Computed values

1. TiO2:Ga,Mo (α-PbO2 type, 2 Ga_Ti + 1 Mo_Ti per 8 f.u.), minimum-energy configuration among those examined, at zero applied stress: DFT-PBEsol (remark: the same calculation in r2SCAN+rVV10 missed its lab check; these methods wrongly put other TiO2 phases below rutile; the α-PbO2-type cell's phonons weren't tested) energy relative to rutile -35.1 meV per formula unit
2. substitutional Ta impurity at a lattice site 4.6 Å beneath the (111) surface of Pt: r²SCAN+rVV10 on rescaled rev-vdW-DF2 geometries (remark: the same calculation in rev-vdW-DF2 missed its lab check on pure metals) E_sub (Ta replacing Pt, solid Ta and Pt as references) -3.85 eV
3. a-InGaZnO4 model prepared by cooling at 270 K/ps, O atom (of a hydroxyl; neighbours Zn at 2.05 Å (which has 4 O), Ga at 2.06 Å (5 O), In at 2.59 Å (6 O); H at 0.976 Å; 0.98 Å from the defect) at interstitial H (charge +1; as a hydroxyl; nearest metals Ga at 2.4 Å, Zn at 2.5 Å, Zn at 2.6 Å, In at 2.9 Å and Zn at 2.9 Å), smeared by 1 eV, energy axis anchored to the peak position measured for ZnO: r²SCAN with half a core hole (remark: such values missed their lab check; a learned potential made the glass; includes a lasting rearrangement of the glass) O K-edge absorption onset at a cross section of 0.25 Mb 533.74 eV, intensity-weighted mean energy of the O K-edge absorption (528–548 eV) 539.76 eV, O K-edge XAS peak position (1st of 3 peaks) 535.4 eV, O K-edge absorption peak energy (2nd of 3 peaks) 538.1 eV, O K-edge absorption peak energy (3rd of 3 peaks) 542.3 eV
4. dissociation of Al(CH3CH(CH2)CH3)2I* into Al(CH3CH(CH2)CH3)2* and I* on Al/Sc-terminated Al3Sc(111): harmonic transition-state theory on RPBE//rev-vdW-DF2 (remark: an adsorbate has partly split) log10 of the forward rate constant in s⁻¹ at 200 °C 11.7, log10 of the forward rate constant in s⁻¹ at 300 °C 11.8, log10 of the forward rate constant in s⁻¹ at 400 °C 11.8
5. RuAl(110) (clean surface), surface Ru atom (bonded to H, 6 Al and 4 Ru, and to 2 C of the adsorbate; 0.2 Å above the adsorbate-free surface's top heavy atom) beside intact adsorbed acetylacetone (enol), adsorption density 1.00 nm⁻²: r²SCAN+rVV10 longest Ru–C(ads) bond length 2.38 Å
6. F-43m InP containing 3.1×10²⁰ cm⁻³ of Cd_In defects (1.56% of In sites), ordered neutral dopants, lattice constants fixed at pristine r2SCAN+rVV10 values: DFT-r2SCAN (remark: not checked against measurements) spin–orbit coupling (SOC) contribution to the depth of EF below the valence band top for the pure host with rigid bands at the same hole density 0.025 eV
7. CH3Cl adsorbed on bare Cu(111), coverage 1.14 per nm², intact: r²SCAN+rVV10 deformation energy of the substrate 0.03 eV, adsorbate preparation energy 0.00 eV, interaction energy of the deformed adsorbate and surface -0.47 eV, adsorption energy contribution from nonlocal vdW correlation -0.23 eV, change in vibrational zero-point energy (ZPE) due to adsorption 0.02 eV, highest harmonic wavenumber of the adsorbate 3168 cm⁻¹
8. surface obtained from bare a-HfO2 by exchanging 5.0 O per nm² for 2 Cl apiece, reaction O(surface) + Cl2(g) → 2 Cl(surface) + 1/2 O2(g), 1.20 nm² surface cell: rev-vdW-DF2//r²SCAN+rVV10 (remark: not checked against measurements; a rebuilt layer, which a real surface needn't reach; one patch of a glass that a learned potential made) coverage-averaged reaction energy, 0 → this coverage -0.54 eV
9. cleavage of free TeCl(SH)⁺ into Te(SH) and Cl with the charge retained on the Cl fragment: ωB97M-V//ωB97X-D3(BJ) (remark: not checked against measurements) D(0 K) 6.96 eV
10. reaction TiCp(NH)Cl* → TiCp(NH)* + Cl* on N/Ti-terminated TiN(100): r²SCAN+rVV10//rev-vdW-DF2 (remark: this method puts whole depositions too far uphill) ΔrE for separately adsorbed species 0.72 eV
11. (110)-oriented Mo with a (2×1) superstructure of O in threefold hollows (one O per two surface Mo atoms), reaction HfCl4 → HfCl3* + Cl*, 1.12 nm² supercell: optB88-vdW//r²SCAN+rVV10 (remark: not checked against measurements) reaction energy with the products still adsorbed, referenced to the separated reactants -2.35 eV
12. CH2CNC/Co(0001): optB88-vdW//rev-vdW-DF2 (remark: the same calculation in rev-vdW-DF2 missed its lab check) formation energy (gas-phase references: CH4, NH3, H2) 4.77 eV